Simulation summary

one CO2 molecule on free-standing monolayer h-BN with a triangular nine-atom hole (six B and three N) whose 9 rim atoms each carry one H, translocation transition state by r2SCAN+rVV10 => COM–sheet midplane separation 0.00 angstrom, centre-of-mass distance from the centre of the defect measured parallel to the sheet 0.60 angstrom, acute angle between the molecule's axis and the sheet's normal 17 degrees, QTAIM charge of the molecule -0.02 e, minimum O(molecule)–H(membrane) separation 2.32 angstrom, minimum C(molecule)–H(membrane) separation 2.51 angstrom
pristine (0001) facet of α-phase Al$_2$O$_3$, C atom (bonded to 3 H and C) of intact adsorbed acetic acid, surface concentration Γ = 0.73 nm⁻² by PBEsol ΔSCF on r2SCAN+rVV10 geometries (remark: at best metastable, as a reacted form is lower) => E$_B$(C 1s) (adsorbate-free surface E$_{vac}$ = 0, calibrated to one experimental line) 291.13 eV
a-HfO$_2$ with an OH site density of 6.7 sites/nm², reaction O-H* + MoO2Cl2 → O-MoO2Cl* + HCl at a full inhibitor layer of acetylacetone (enol) (bound by Hacac + OH* → C5H7O2* + H2O; 3.3 per nm²), less one molecule per cell,, cell footprint 1.19 nm², gas pressure set to 10 Pa by transition-state theory on r2SCAN+rVV10 (remark: not checked against measurements; from a constrained structure, not a true saddle; one patch of a glass that a learned potential made; the products lie above the transition state; with estimated vibrations) => log10 of the net rate per site in s⁻¹ at 250 °C, ignoring competing reactions 4.2, log10 of the net rate per site in s⁻¹ at 400 °C, ignoring competing reactions 4.1, log10 of the net rate per site in s⁻¹ at 550 °C, ignoring competing reactions 3.8
ruthenium aluminide (RuAl) (space group Pm-3m, No. 221), 1/2[1-11](110) slip, stretched by 3% perpendicular to the plane, with the work term for that constant stress included by DFT-r2SCAN (remark: not checked against measurements; this method probably overstates the magnetism) => unstable stacking fault energy γ$_{usf}$ with in-plane relaxation also allowed 800 mJ/m², fractional slip displacement at the energy maximum, with lateral as well as normal relaxation 0.42